{"formula": "pristine tungsten (110) substrate", "case": "surface W atom (bonded to 10 W, and to 3 O of the adsorbate; 0.1 Å below the adsorbate-free surface's top heavy atom) beside intact adsorbed RuO4, adsorbed at a surface density of 0.88 × 10¹⁴ per cm²", "xc": "r2SCAN on r2SCAN+rVV10 geometries", "remark": "partly dissociated, with a bond stretched by over 18%; at best metastable, as a reacted form is lower", "Bader charge of W (ground state) [e]": 0.71, "Bader charge of W (with the core hole, counting its charge) [e]": 0.17}